crystal & symmetry & system & theory & remark & calculated band gap [eV] \\
\hline
Zr2CSb & P63/mmc & - & DFT-r2SCAN & - & 0.00 \\
trigonal Hf$_2$TiS$_6$ & P-3m1 & (0001) plane strained biaxially by -2% & DD-RSH-CAM & - & 1.25 \\
MgV2O6 & C2/m & -3.6% uniaxial strain along [100], other dimensions held & evGW0@r2SCAN & doubtful: a label or description may not fit the structure that was computed & 5.49 \\
rhombohedral Mg$_2$Zn$_3$S$_5$ & R3m & +1.12% shear, axes [1-100] and [11-20] & DFT-r2SCAN & - & 2.92 \\